formula	symmetry	functional	formation energy [eV per atom]
Fe7SnAl4	P-3m1	SevenNet-l3i5 (machine-learned potential)	-0.21
Ba6Bi3O2	I4/mmm	DFT-PBEsol	-1.57